Task: estimate the r²SCAN+rVV10 result for LaAuSe2 [Pbcm].
Answer: average Bader volume per La atom 21.2 Å³, average Bader volume per Au atom 23.4 Å³ and average Bader volume per Se atom 27.1 Å³

Q: What does r²SCAN give for NSc2Si2Y2 [I4/mmm]?
A: The average Bader volume per Y atom is 17.0 Å³, the average Bader volume per Sc atom is 10.5 Å³, the average Bader volume per Si atom is 34.8 Å³ and the average Bader volume per N atom is 13.8 Å³.

Q: What does r²SCAN give for V4Cr2Ga3C3 [C2/c]?
A: The average Bader volume per V atom is 9.3 Å³, the average Bader volume per Cr atom is 9.9 Å³, the average Bader volume per Ga atom is 17.5 Å³ and the average Bader volume per C atom is 10.3 Å³.

Q: What does r²SCAN+rVV10 give for BeBr6GeRb2 [R3]?
A: The average Bader volume per Rb atom is 31.6 Å³, the average Bader volume per Be atom is 2.5 Å³, the average Bader volume per Ge atom is 19.1 Å³ and the average Bader volume per Br atom is 41.5 Å³.

Task: estimate the r²SCAN result for CuO9P2Zn3 [C2/m].
Answer: average Bader volume per Cu atom 9.9 Å³, average Bader volume per Zn atom 10.0 Å³, average Bader volume per P atom 2.7 Å³ and average Bader volume per O atom 13.4 Å³

Task: estimate the r²SCAN+U result for Ca2MnO6Sc [P21/c].
Answer: average Bader volume per Ca atom 11.4 Å³, average Bader volume per Mn atom 6.4 Å³, average Bader volume per Sc atom 8.0 Å³ and average Bader volume per O atom 12.8 Å³

Task: estimate the r²SCAN+rVV10 result for lithium hydroxide [P4/nmm].
Answer: average Bader volume per Li atom 3.0 Å³, average Bader volume per O atom 19.3 Å³ and average Bader volume per H atom 3.3 Å³

Q: What does r²SCAN+rVV10 give for rhombohedral tetracesium lead hexabromide?
A: The average Bader volume per Cs atom is 39.1 Å³, the average Bader volume per Pb atom is 24.7 Å³ and the average Bader volume per Br atom is 42.9 Å³.

Q: What does r²SCAN+rVV10 give for CaF2N2 [C2/m]?
A: The average Bader volume per Ca atom is 12.4 Å³, the average Bader volume per N atom is 18.1 Å³ and the average Bader volume per F atom is 16.9 Å³.

Q: What does r²SCAN+U give for manganochromite (manganese chromite)?
A: The average Bader volume per Mn atom is 11.8 Å³, the average Bader volume per Cr atom is 7.7 Å³ and the average Bader volume per O atom is 12.0 Å³.

Q: What does r²SCAN+rVV10 give for CaMo6Te8 [R-3]?
A: The average Bader volume per Ca atom is 15.0 Å³, the average Bader volume per Mo atom is 15.4 Å³ and the average Bader volume per Te atom is 33.2 Å³.

Task: estimate the r²SCAN result for Co3P4Ru3Sc [P-6m2].
Answer: average Bader volume per Sc atom 10.2 Å³, average Bader volume per Co atom 10.6 Å³, average Bader volume per Ru atom 13.8 Å³ and average Bader volume per P atom 13.6 Å³

Task: estimate the r²SCAN result for Ca4Rh4Si3 [C2/c].
Answer: average Bader volume per Ca atom 13.5 Å³, average Bader volume per Rh atom 25.2 Å³ and average Bader volume per Si atom 18.7 Å³

Task: estimate the r²SCAN result for Sr2Ir3Al9 [C2/c].
Answer: average Bader volume per Sr atom 17.0 Å³, average Bader volume per Ir atom 39.1 Å³ and average Bader volume per Al atom 10.6 Å³

Q: What does r²SCAN+rVV10 give for Ca2InCl5 [Cmcm]?
A: The average Bader volume per Ca atom is 13.1 Å³, the average Bader volume per In atom is 32.2 Å³ and the average Bader volume per Cl atom is 33.4 Å³.

Task: estimate the r²SCAN result for ScRuAl4 [Pmma].
Answer: average Bader volume per Sc atom 12.6 Å³, average Bader volume per Ru atom 37.2 Å³ and average Bader volume per Al atom 13.2 Å³